Calculations on In2SiGeO7 (space group No. 74) with r2SCAN+D3(BJ)-ATM (remark: doubtful: the cell and its end members may not have kept one structure) yield a mixing enthalpy with respect to Fd-3m In2Si2O7 and Fd-3m In2Ge2O7 of -1.798 meV atom⁻¹. Calculations on ordered In2Si0.5Ge1.5O7 (space group No. 166) with DFT (r2SCAN) (remark: doubtful: the cell and its end members may not have kept one structure) yield a mixing enthalpy with respect to Fd-3m In2Si2O7 and Fd-3m In2Ge2O7 of -0.790 meV atom⁻¹.